Calculations on a sheet of GeBi2Te4 (+6% biaxial strain in its plane) with PET-MAD-S 1.6 (machine-learned potential) yield a strain energy Es of 39.28 meV atom⁻¹ and a mean in-plane stress (σxx + σyy)/2 (negative in compression) of 4.102 N/m.
Calculations on hexagonal cesium magnesium trichloride (under biaxial strain of +1% in the (0001) plane, other dimensions fixed) with PET-OMat-S+D3(BJ) (machine-learned potential) yield a strain energy Es of 0.687 meV atom⁻¹ and a ⟨σ∥⟩ (tension positive) of 0.382 GPa.